Calculations on ZrS₂ (space group P2₁/c) with GGA-PBEsol yield a d_min(Zr–any atom) of 2.477 Å.
Calculations on inverse Heusler Mn₂CoAl (+0.8% biaxial strain in the (001) plane) with MACE-MPA-0 (machine-learned potential) yield a lowest optical phonon frequency at Γ (imaginary shown as negative) of 164.0 cm-1.